Simulation summary

## HfZrTlB2 (P-3m1)
r²SCAN results
V/N: 15 Å³/atom

## Au2Bi4O9 (P-421c)
r²SCAN results
calculated minimum vertical gap between the valence and conduction bands: 1.63 eV
calculated electronic band gap Eg with SOC included: 1.31 eV

## Ba8Ta16PoO87P16 (P1)
r²SCAN results
V/N: 14 Å³/atom

## V3CS (Cmcm), (010)-oriented surface
r²SCAN results
work function: 4.8 eV